Computed values

AlH(CH₃)₂I_ads → AlH(CH₃)₂_ads + I_ads on aluminum-terminated Al₃Ta(110) was studied in RPBE//rev-vdW-DF2 (remark: the barrier may be too low, as DFT didn't follow the whole path), where its activation barrier from the adsorbed reactant equals 0.71 eV.